r2SCAN+rVV10 gives C16H20N6O8Zn (P-1) an electron occupation of the 2p subshell per nitrogen atom of 3.5, a DOS-weighted average of E − E_VBM over occupied N 2p states of -4.99 eV, an electron occupation of the 1s subshell per hydrogen atom of 0.5 and a DOS-weighted average of E − E_VBM over occupied H 1s states of -6.39 eV. r2SCAN predicts that CaGaGe (P6₃/mmc, no. 194) has an electron occupation of the 4p subshell per germanium atom of 3.4 and a barycentre of the filled part of the Ge 4p band referenced to the Fermi energy of -3.09 eV. r2SCAN predicts that Ti₃Fe₄As₄ (Pm, no. 6) has a mean atomic volume of 15.2 Å^3/atom. r2SCAN+rVV10 gives C₁₂H₈CuI₂N₂O₄ (P2₁/c, no. 14) a ratio of bulk to shear moduli (K/G) of 2.43, a speed of sound (longitudinal) of 3.51 km/s, a shear-wave speed c_s of 1.81 km/s, a v_m of 2.02 km/s, a Debye characteristic temperature of 256 K and a minimal lattice thermal conductivity (k_min) of 0.71 W/m·K. r2SCAN+U shifted to the HSE06 gap predicts that Cu₆MoO₈ (Pm3̄, no. 200) has a linear absorption coefficient (direct transitions, 589 nm) of 0.00 per μm and a photovoltaic efficiency limit of a 0.5 μm film from direct optical transitions of 6.8 %. r2SCAN+rVV10 predicts that MgAgSb (F4̄3m, no. 216) has a Fermi-level DOS projected onto Ag 4d orbitals (per eV per Ag atom) of 0.036, a Fermi-level DOS projected onto Sb 5s orbitals (per eV per Sb atom) of 0.017 and a Fermi-level DOS projected onto Sb 5p orbitals (per eV per Sb atom) of 0.17. HSE06 gives NaRaPO₄ (P3m1, no. 156) a calculated min. direct gap of 6.10 eV, a calculated fundamental gap including spin–orbit effects of 6.10 eV and a calculated direct gap E_g,dir with spin-orbit coupling included of 6.10 eV. r2SCAN predicts that Rb2KZrOF5 (I4mm) has a mean atomic volume of 19.2 Å^3/atom. r2SCAN+rVV10 predicts that HgZnTe₂ (Pna2₁, no. 33) has a band gap pressure coefficient of 75.8 meV/GPa, a calculated ∂E_g/∂(ln V) of -3.59 eV, a calculated a_V (lowest direct gap) of -3.59 eV and an incompressibility K of 47.4 GPa. r2SCAN+rVV10 gives Sr₃Sc₂ZrAs₆ (C2/m, no. 12) a mean net atomic charge of Sr from Bader analysis of 1.39 e, a mean net atomic charge of Sc from Bader analysis of 1.68 e, a mean net atomic charge of Zr from Bader analysis of 1.82 e and a mean net atomic charge of As from Bader analysis of -1.56 e. r2SCAN gives CsLiSO3·2H2O (Cm) a mean net atomic charge of Cs from Bader analysis of 0.90 e, a mean net atomic charge of Li from Bader analysis of 0.90 e, a mean net atomic charge of H from Bader analysis of 0.63 e, a mean net atomic charge of S from Bader analysis of 2.59 e and a mean net atomic charge of O from Bader analysis of -1.38 e. r2SCAN predicts that HfRh₅As (P4/mmm, no. 123) has a reflectivity for light of wavelength 450 nm of 60 %, a reflectivity for light of wavelength 550 nm of 53 %, a reflectivity for light of wavelength 633 nm of 51 % and a reflectivity for light of wavelength 650 nm of 50 %.